Simulation summary

Calculations on TiPdNiGa (space group F-43m) with DFT-LDA yield a formation energy of -0.61 eV/atom.
With DFT-LDA, we obtain for NiRh2Al3 (space group P-3m1) a volume per atom of 12.5 A^3/atom.